Ba2CaTe3 (P-3m1) | r2SCAN0 | calculated Eg^dir 3.779 eV
RbReCl6 (R-3) | DFT-PBEsol (remark: without LO-TO splitting) | top zone-centre optical mode 374 cm^-1
V3Cu2 (I4/mmm) | DFT-r2SCAN | lowest zone-center optical phonon frequency (negative if imaginary) 147.9 cm^-1
TaNbCo (Fmmm) | DFT-r2SCAN | mean atomic volume 15.4 Å³ per atom
Sn3HfO8 (C2/m) | r2SCAN+rVV10 | calculated Eg^dir 2.753 eV
ordered Ba0.5Ca0.5AuBi (P-3m1) | DFT-PBEsol | formation enthalpy -0.74 eV/atom
TaRh (P2/m) | PET-MAD-S 1.6 (machine-learned potential) (remark: without LO-TO splitting) | top zone-centre optical mode 193 cm^-1
YCoAl2 (Cmcm), on the lattice of YCoIn2 | DFT-r2SCAN | mean NN distance 2.623 angstrom | ⟨d⟩ from the Al site to its 12 NNs 3.061 angstrom
ZrNiCuAl (P-3m1) | PET-OMat-S (machine-learned potential) (remark: without LO-TO splitting) | top zone-centre optical mode 327 cm^-1
ZrPtAl (P-62m) | vdW-DF3-opt1 | density of states within about 0.2 eV of the Fermi energy 0.467 states/eV per atom
Na3HF2 (P-3m1) | DFT (LDA) | mean atomic volume 11.8 Å³ per atom
Al2S3 (C2/m), (001) in-plane biaxial strain of -1% | HSE06+D3(BJ) | lowest zone-center optical phonon frequency (negative if imaginary) 54.27 cm^-1
In4Bi (P-3m1), uniaxial strain ∥ [1-100]: -1.6% | DFT-PBEsol | lowest zone-center optical phonon frequency (negative if imaginary) 18.83 cm^-1
ordered CdSe0.5Te0.5 (I-42d) | DFT-r2SCAN | formation enthalpy -0.66 eV/atom
LiSrAs (P6_3/mmc) | DFT-PBEsol | optical constant k at λ = 193 nm 1.935
Ca4MgSe5 (R-3m) | SevenNet-l3i5 (machine-learned potential) | C44 30.13 GPa | Poisson's ratio (Voigt–Reuss–Hill average) 0.276 | longitudinal wave velocity of the polycrystalline aggregate 4.770 km s⁻¹ | vt (polycrystal) 2.651 km s⁻¹ | θD from elastic constants 299.1 K
Rb4Au2HCl (P2/m) | DFT-r2SCAN | average electron effective mass 0.54 m₀
Rb4SSe (P4/mmm), -0.5% biaxial strain in the (001) plane | GAM | mean in-plane normal stress in the tension-positive convention -0.148 GPa
CsPbO6I (P312), at a pressure of 5 GPa | revPBE0 | calculated Eg^dir 4.168 eV
ordered Ba0.5Ca0.5AuAs0.75P0.25 (Cm), at a pressure of 3 GPa | DFT-r2SCAN | longest Ca bond length in the first coordination shell 3.225 angstrom | volume change -4.414 %
TiCu (Pmma) | DFT-HSE06 (remark: doubtful: it relaxed to a cell whose proportions differ from the given one's by over 8%) | lowest zone-center optical phonon frequency (negative if imaginary) 62.81 cm^-1
YCo3B2 (P6/mmm), at a pressure of 5 GPa | DFT-HSE06 | calculated Eg 0.00 eV; vs observed: YCo3B2 (P6/mmm) at ambient pressure: band gap 0 eV (a metal, no gap)
TiMoSi2 (C2/m) | PET-MAD-S 1.6 (machine-learned potential) | formation enthalpy -0.29 eV/atom
BiAlTe3 (P21/m) | DFT-r2SCAN | a-axis lattice constant 8.343 angstrom | b-axis length 4.183 angstrom | c 10.94 angstrom | theoretical density 5.387 g/cm3 | mean NN distance 2.768 angstrom | β (conventional cell) 91.75 °
ordered Cd0.25Zn0.75S0.5Se0.5 (R3m) | MACE-MPA-0+D3(BJ) (machine-learned potential) | bulk elastic modulus 63 GPa
Sr4SbTe2Cl (I4/mmm), (100) in-plane biaxial strain of +1.2% | DFT-PBEsol | calculated Eg^dir 1.025 eV
YVS4 (I4_1/a) | DFT-r2SCAN | reciprocal of the direction-averaged inverse hole effective mass 1.354 m₀
ZrSnSe2Te2 (P3m1) | r2SCAN+rVV10 | calculated Eg 0.00 eV
hcp Al (P63/mmc), +0.8% uniaxial strain along [0001] | DFT-PBEsol | density of states within about 0.2 eV of the Fermi energy 0.412 states/eV per atom | average electron speed at the Fermi level 15.12 10⁵ m/s | strain energy Es 0.657 meV per atom | tension-positive uniaxial stress 1.035 GPa
ordered In0.5Ga0.125Al0.375Sb (I-4m2) | TASK | reciprocal of the direction-averaged inverse hole effective mass 0.128 m₀
Ge2SSe (I-42d) | DFT-r2SCAN (remark: without LO-TO splitting) | top zone-centre optical mode 196 cm^-1
ordered Ga0.2Al0.8Sb (Cm) | DFT-HSE06 | calculated Eg 1.59 eV; vs observed: Ga0.2Al0.8Sb (alloy, F-43m): band gap 1.49 eV (300 K, cast ingot, p-type 8.6e17 to 2.8e18 cm-3, optical)